DFT results

Si, interstitial zinc atom (Zn_i), charge +1, 1 unpaired electron, no free-carrier scattering, 1e20 defects/cm³; HSE06 (partly with r2SCAN force constants) + T-matrix and Boltzmann transport (remark: the same calculation in r2SCAN missed its lab check on dopants that give free carriers; leaves out scattering by the defect's spin or reorientation); average defect scattering rate of 1 THz phonons from the force-constant difference alone: 0.014 ns⁻¹; average defect scattering rate of 1.5 THz phonons from the force-constant difference alone: 0.078 ns⁻¹; average defect scattering rate of 2 THz phonons from the force-constant difference alone: 0.29 ns⁻¹; average defect scattering rate of 3 THz phonons from the force-constant difference alone: 4.6 ns⁻¹; average defect scattering rate of 4 THz phonons from the force-constant difference alone: 37 ns⁻¹; average defect scattering rate of 6 THz phonons from the force-constant difference alone: 29 ns⁻¹
SnSc3C (Pm-3m), r2SCAN structure; DFT-r2SCAN; average carrier speed at the Fermi level: 3.63 ×10⁵ m/s